{"compound": "Sc2GeS", "space_group": "R-3m, no. 166", "method": "r2SCAN", "elastic constant (C11) [GPa]": 139, "elastic constant (C12) [GPa]": 54.7, "elastic constant (C13) [GPa]": 57.3, "elastic constant (C33) [GPa]": 153, "elastic constant (C44) [GPa]": 71.7, "elastic constant (C14) [GPa]": 14.9}